Simulation summary

formula & space group & system & theory & result \\
\hline
ordered In0.5Ga0.5As0.75Sb0.25 & Pmm2, no. 25 & Ge atom occupying a Ga lattice site (next to 4 As), 1 in 8 & r2SCAN & lattice constant a 4.278 Å; lattice constant b 8.484 Å; lattice constant c 6.022 Å; change in volume per atom 1.076 % \\
SiSb4Te7 & P-3m1 & Ge substituting for Sb (site 1 of 2), 1 in 12 & r²SCAN+rVV10 & lattice constant a 4.217 Å; lattice constant c 23.84 Å; mean distance from the doped site to its 6 nearest neighbours 3.033 Å; change in volume per atom -1.540 % \\
Li4Ti5O12 & C2/c & - & r2SCAN & lattice constant a 8.354 Å; lattice constant b 8.317 Å; lattice constant c 13.17 Å; β of the conventional cell 108.0 ° \\
Na2Te3Mo3O16 & C2, no. 5 & - & r2SCAN & lattice constant a 10.38 Å; lattice constant b 11.28 Å; lattice constant c 7.304 Å \\